MACE-MPA-0 (machine-learned potential) predicts that CSiTaV in R3m (+2.4% biaxial strain in (0001), no Poisson relaxation) has a strain energy of 18.29 meV per atom and a direction-averaged in-plane stress σip (positive for tension) of 9.053 GPa.
PET-MAD-S 1.6 (machine-learned potential) gives AuCu3-type ScIn3 in Pm-3m (-1% biaxial strain in the (001) plane) a strain energy of 1.235 meV per atom and a direction-averaged in-plane stress σip (positive for tension) of -0.884 GPa.